Computed values

W2SSeTe2 (P3m1, #156), As_S center, 1 in every 4 substituted / HSE06 (remark: doubtful) / total magnetization of the cell 0.500 Bohr magnetons / maximum site-projected spin moment 0.106 Bohr magnetons
TiO2-II, Ga_Ti center, 25% Ga-doped / r2SCAN / total magnetization of the cell 1 Bohr magnetons / maximum site-projected spin moment 0.415 Bohr magnetons
pyrite-type CdS2 (Pa-3), Sb substituting for S, 1 in 16 / SCAN (remark: doubtful) / total magnetization of the cell 0.407 Bohr magnetons / maximum site-projected spin moment 0.085 Bohr magnetons
Na2CrO4 (Cmcm, #63), N_O center (3-fold site), 12.5% N-doped / PBE / total magnetization of the cell 1 Bohr magnetons / maximum site-projected spin moment 0.446 Bohr magnetons
MnNiF4 (Cmmm, #65), F_i[0] center, 24-atom host supercell / PBEsol / total magnetization of the cell 11 Bohr magnetons
Ga5AlP3As3 (P1, #1), Al_P[0] center (site 3 of 3), 36-atom host supercell / PBEsol (remark: doubtful) / total magnetization of the cell 0.153 Bohr magnetons / maximum site-projected spin moment 0.014 Bohr magnetons
W3MoSSe7 (P3m1, #156), V_W[0] center (site 2 of 3), 36-atom host supercell / PBEsol (remark: doubtful) / total magnetization of the cell 0.179 Bohr magnetons / maximum site-projected spin moment 0.025 Bohr magnetons
Ga8Se7S, neutral Ga-on-Se antisite (site 3 of 3) in a sheet, 32-atom cell / PBE+D3 (remark: doubtful) / total magnetization of the cell 0.328 Bohr magnetons / maximum site-projected spin moment 0.090 Bohr magnetons
YSeH (P-6m2), N substituting for Se, 1 in 8 / r2SCAN (remark: doubtful: the moment doesn't fit the electron count, so bands are partly filled on this k-mesh) / total magnetization of the cell 0.778 Bohr magnetons / maximum site-projected spin moment 0.475 Bohr magnetons
HfSnS4 (I-4), Mo substituting for Sn, 1 in 5 / PBE / total magnetization of the cell 2 Bohr magnetons / maximum site-projected spin moment 1.305 Bohr magnetons
GeSi2N4 (P2_1/m, #11), V_Ge[0] center, 28-atom host supercell / PBE+D3(BJ) / total magnetization of the cell 4 Bohr magnetons / maximum site-projected spin moment 0.936 Bohr magnetons
Sc2InGaO6 (Cm, #8), N_O center (next to 1 Ga), 1 in every 18 substituted / r²SCAN+D3(BJ) / total magnetization of the cell 1 Bohr magnetons / maximum site-projected spin moment 0.611 Bohr magnetons
BaSr2MgGe2O8 (P-3m1), F substituting for O (2-fold site), 1 in 16 / LDA (remark: doubtful) / total magnetization of the cell 0.125 Bohr magnetons / maximum site-projected spin moment 0.047 Bohr magnetons
In2Ga2S2TeSe (P31m, #157), V_Ga[0] center (site 4 of 4), 24-atom host supercell / PBEsol+D3 (remark: doubtful) / total magnetization of the cell 0.090 Bohr magnetons / maximum site-projected spin moment 0.011 Bohr magnetons
Hf3S5Se (P3m1), neutral Se vacancy, 36-atom cell / PBE+D3(BJ) (remark: doubtful: the moment doesn't fit the electron count, so bands are partly filled on this k-mesh) / total magnetization of the cell 1.267 Bohr magnetons / maximum site-projected spin moment 0.185 Bohr magnetons
Ga3PAsSb (P3m1), Sn substituting for Sb, 1 in 4 / PBE+D3(BJ) (remark: doubtful) / total magnetization of the cell 0.482 Bohr magnetons / maximum site-projected spin moment 0.144 Bohr magnetons
Al2PAs (R3m), neutral P interstitial, under -1% of biaxial strain in the (0001) plane ({111} on the underlying cubic axes), 28-atom cell / LDA (remark: doubtful: the moment doesn't fit the electron count, so bands are partly filled on this k-mesh) / total magnetization of the cell 0.555 Bohr magnetons / maximum site-projected spin moment 0.168 Bohr magnetons
InGaAl4P6 (C222, #21), V_P[0] center (next to 4 Al), 24-atom host supercell / HSEsol (remark: doubtful) / total magnetization of the cell 0.250 Bohr magnetons / maximum site-projected spin moment 0.018 Bohr magnetons
YAgO2 (P6_3/mmc, #194), Hg_Ag center, 1 in every 8, with +1.2% equibiaxial strain parallel to (0001) in the ordered crystal's frame / PBE / total magnetization of the cell 1 Bohr magnetons / maximum site-projected spin moment 0.252 Bohr magnetons
YBiGa2O6 (R3, #146), V_Ga[0] center (site 1 of 2), 30-atom host supercell / PBE / total magnetization of the cell 0.987 Bohr magnetons / maximum site-projected spin moment 0.140 Bohr magnetons
HfS2, neutral Hf vacancy in a sheet, 36-atom cell / PBEsol (remark: doubtful: the moment doesn't fit the electron count, so bands are partly filled on this k-mesh) / total magnetization of the cell 3 Bohr magnetons / maximum site-projected spin moment 0.240 Bohr magnetons
In2AlAs2Sb (Imm2, #44), V_Al[0] center, 30-atom host supercell / PBE (remark: doubtful: the moment doesn't fit the electron count, so bands are partly filled on this k-mesh) / total magnetization of the cell 1.153 Bohr magnetons / maximum site-projected spin moment 0.113 Bohr magnetons
FePb2TaO6 (Fm-3m, #225), Mg_Fe center, 1 in every 4 substituted / PBEsol (remark: doubtful: the moment doesn't fit the electron count, so bands are partly filled on this k-mesh) / total magnetization of the cell 7.353 Bohr magnetons / maximum site-projected spin moment 2.123 Bohr magnetons
anti-bixbyite Mg3P2, Ge_P center (site 1 of 2), 1 in every 16 substituted / LDA / total magnetization of the cell 0.998 Bohr magnetons / maximum site-projected spin moment 0.207 Bohr magnetons
LiIO3 (P3, #143), Sn_I center, 1 in every 6 substituted / LDA / total magnetization of the cell 1 Bohr magnetons / maximum site-projected spin moment 0.122 Bohr magnetons
CdZn5S3Se3 (P3m1, #156), Sb_S center (site 2 of 3), 1 in every 9 substituted / WC (remark: doubtful: the moment doesn't fit the electron count, so bands are partly filled on this k-mesh) / total magnetization of the cell 0.556 Bohr magnetons / maximum site-projected spin moment 0.081 Bohr magnetons
Mg2TaMoO6 (R3), neutral Mo vacancy, 40-atom cell / PW91 (remark: not the ground state) / total magnetization of the cell 6 Bohr magnetons / maximum site-projected spin moment 1.522 Bohr magnetons
ordered Mg0.5Cd0.5Te (P3m1, #156), Bi_Te center (next to 3 Cd and 1 Mg), 1 in every 18 substituted / PBEsol (remark: doubtful) / total magnetization of the cell 0.498 Bohr magnetons / maximum site-projected spin moment 0.112 Bohr magnetons
sulvanite-type Cu3TaS4 (P-43m, #215), Ni_Cu center, 1 in every 12 substituted / PBEsol / total magnetization of the cell 1 Bohr magnetons / maximum site-projected spin moment 0.588 Bohr magnetons
rhombohedral BiAlO3, Hg_Al center, 1 in every 8 substituted / r²SCAN+rVV10 / total magnetization of the cell 1 Bohr magnetons / maximum site-projected spin moment 0.187 Bohr magnetons
4H-SiC, N_C center (site 2 of 2), 1 in every 16 substituted / mBJ (remark: doubtful) / total magnetization of the cell 0.183 Bohr magnetons / maximum site-projected spin moment 0.016 Bohr magnetons
MgZn5S4Te2 (P3m1), N substituting for S (site 1 of 4), 8.33% N / PBEsol (remark: doubtful) / total magnetization of the cell 0.250 Bohr magnetons / maximum site-projected spin moment 0.040 Bohr magnetons